Computed values

Calculations on TiMoS2Se2 [P3m1, no. 156] (uniaxial strain ε = -1.5% along [1-100]) with PBE+D3(BJ) yield a mean transverse strain of 0.356 %.

With PBE, we obtain for GaAl3O6 [R3, no. 146] (uniaxial strain ε = -2% along [0001]) a mean transverse strain of 0.398 %.

Calculations on RuRhCo8 [P3m1] (-2% uniaxial strain along [11-20]) with PBE yield a mean transverse strain of 0.562 %.

Calculations on W4MoN5 [P-6m2, no. 187] (uniaxial strain ε = -0.5% along [0001]) with r2SCAN yield a mean transverse strain of 0.166 %.